Simulation summary

compound; case; theory; remark; nearest Si neighbor distance of the Mn solute [Å]; nearest Ni neighbor distance of the Mn solute [Å]; Q_Bader(Mn solute) [e]; Hirshfeld magnetic moment of the Mn solute [μB]; volume of the Voronoi polyhedron around the Mn solute [Å^3]
Mn substituting for Si at the coincidence interface of Si-terminated NiSi2(111) with Ti-terminated TiN(111); most stable site, one solute atom per 0.88 nm², matched at 7:12 surface cells, rotated by 10.9°, TiN strained by -2.8% and -2.8%; DFT (r2SCAN); an idealized interface, with no sites tried inside the TiN; 2.38; 2.62; 0.70; 3.27; 13.9